Simulation summary

| compound | space group | theory | result | experiment |
|---|---|---|---|---|
| boron oxide | #5 | r2SCAN | computed bandgap 7.02 eV | B2O3 (amorphous): optical gap = 7.2 eV (UV absorption edge) |
| La6Sb4Te7 | #25 | r2SCAN | formation enthalpy -1.57 eV per atom | - |